{"formula": "Rh4Ti11Zn9", "sg": "No. 65", "xc": "r2SCAN", "formation energy [eV/atom]": -0.4}
{"formula": "AuC2Sc4Si", "sg": "No. 187", "xc": "r2SCAN", "formation energy [eV/atom]": -0.7}
{"formula": "CsGeORbSSe", "sg": "No. 12", "xc": "r²SCAN+rVV10", "formation energy [eV/atom]": -1.4}
{"formula": "AlCu2Zr", "sg": "No. 194", "xc": "r2SCAN", "formation energy [eV/atom]": -0.4}
{"formula": "As3Bi4Se", "sg": "No. 6", "xc": "r²SCAN+rVV10", "formation energy [eV/atom]": -0.1}
{"formula": "Eu6AsO12", "sg": "R-3", "xc": "r2SCAN", "formation energy [eV/atom]": -2.8}
{"formula": "C13H14N2O2", "sg": "No. 2", "xc": "r²SCAN+rVV10", "formation energy [eV/atom]": -0.2}
{"formula": "AuP2Se3Y6", "sg": "No. 12", "xc": "r2SCAN", "formation energy [eV/atom]": -1.8}